Within PBEsol, tetragonal In3Sn (100) [I4/mmm] (7.0 Å thick film) is found to have a work function of 4.20 eV.
A (10-10)-oriented film of InBiO2 (≈9-Å-thick layer with the outermost Bi substituted by Au, indices in the ordered crystal's lattice basis) was studied in rev-vdW-DF2, where its work function equals 4.39 eV.
Within PBEsol, a (101)-oriented film of PtIn2 (approximately 11 Å thick) is found to have a work function of 4.37 eV.
tetragonal MgIrZn2 (100) [I-4m2] (5.6 Å thick film) was studied in TM, where its work function equals 4.25 eV.
The (100) surface of Zr3Nb2N5 [C2/m] (4.6 Å film) was studied in PBEsol, where its work function equals 4.40 eV.
The (001) surface of AuAg [Pmma] (10.0 Å film) was studied in rev-vdW-DF2 (remark: doubtful), where its work function equals 5.16 eV.
Within r2SCAN, the (10-11) surface of AlB2-type HfB2 [P6/mmm] (14.9 Å film) is found to have a work function of 4.29 eV. Experiment gives HfB2 (P6/mmm) a work function of 3.5 eV (thermionic emission).
TiNiSi-type TiPtGe (010) (3.9 Å thick film) was studied in MS-PBEl, where its work function equals 4.37 eV.
Within r2SCAN+SOC, the (100) surface of MnCo [Pmma] (5.8 Å film) (remark: doubtful) is found to have a work function of 4.76 eV.
Within HSE06, tetragonal SrCa4Mg (101) [P4/mmm] (11.6 Å thick film) is found to have a work function of 2.81 eV.
Within HSE06, monoclinic IrSbAs (010) [P2_1/c] (9.5 Å thick film) is found to have a work function of 4.90 eV.
Within PBEsol, trigonal HfTi2MoN4 (11-20) [P-3m1] (5.9 Å thick film) (remark: doubtful: the cells may differ in a second way, such as a distortion that only some of them made, so their differences needn't come from the stated change) is found to have a work function of 3.43 eV.
tetragonal SrPd2InSi (100) [P4/nmm] (8.7 Å thick film) was studied in optB88-vdW, where its work function equals 3.82 eV.
A freestanding sheet of rhombohedral NiSe [R-3m] (2-layer-thick film) was studied in rVV10, where its work function equals 4.85 eV.
Within r2SCAN+rVV10, monoclinic TiNbCN (100) [C2/m] (8.7 Å thick film) is found to have a work function of 3.24 eV.
Within PBEsol, the (001) surface of HfAg [P4/nmm] (19.6 Å film) is found to have a work function of 4.27 eV.